First-principles data

At the transition-state theory on rev-vdW-DF2//r2SCAN+rVV10 level, the etch step (*Si)2(*SiH)Si(NH2) + HBr(g) → (*Si)2SiBr(NH2) + *SiH2 (HBr breaking the Si-Si dimer bond) on NH₂/H-terminated Si(100)-(2×1) (one of each per dimer, all NH₂ on one side of the row) (A_cell = 1.18 nm²) (remark: r2SCAN+rVV10 missed its lab check on barriers; a higher saddle may lie on the way; a proton is already shared or passed in the adsorbed state) shows a log10 of the rate constant of crossing the barrier in s⁻¹ (from the adsorbed state, 25 °C) of -6.1, a log10 of the rate constant of crossing the barrier in s⁻¹ (from the adsorbed state, 250 °C) of 2.4 and a log10 of the rate constant of crossing the barrier in s⁻¹ (from the adsorbed state, 600 °C) of 7.1.
According to transition-state theory on HSE06-D3(BJ)//r2SCAN+rVV10, the reaction O-H* + O-Si(nPr)(OMe)2* → (O)2Si(nPr)(OMe)* + MeOH (later ligand exchange; following O-H* + Si(nPr)(OMe)3 → O-Si(nPr)(OMe)2* + MeOH; the grafted Si is bonded to one O of the surface) on amorphous SiO₂ with 4.1 OH/nm² (in-plane supercell area 1.45 nm²) (remark: r2SCAN+rVV10 missed its lab check on barriers; one patch of a glass that a learned potential made) has a log10 of the rate constant of crossing the barrier in s⁻¹ (100 °C) of -5.3, a log10 of the rate constant of crossing the barrier in s⁻¹ (200 °C) of -1.8, a log10 of the rate constant of crossing the barrier in s⁻¹ (300 °C) of 0.4 and a log10 of the rate constant of crossing the barrier in s⁻¹ (400 °C) of 2.0.